Simulation summary

formula	symmetry	functional	remark	ΔH_mix relative to Sc2Te3 (Fddd) and Sc2Se3 (Fddd) [meV atom⁻¹]
ordered Sc2Te1.75Se1.25	#1	WC	doubtful: it includes the strain energy of another functional's geometry	21.28